crystal & space group & theory & result \\
\hline
GaIn7O12 & C2/c, monoclinic & Boltzmann equation in r2SCAN & fraction of the phonon thermal conductivity carried by interband tunneling at room temperature (r2SCAN BTE) 8.70 %; κL,max/κL,min at room temperature (r2SCAN, BTE) 1.10; lattice contribution to the thermal conductivity along the least conducting axis at room temperature, calculated by solving the BTE with the r²SCAN functional 8.73 W/mK; average phonon linewidth-to-frequency ratio at room temperature from the Boltzmann transport equation with r2SCAN 1.97 %; average κL (r2SCAN, 300 K) 9.1 W/mK \\
C3NbZr2(10-12) surface & P-3m1, trigonal & r2SCAN meta-GGA & surface energy γ 1.57 J/m^2 \\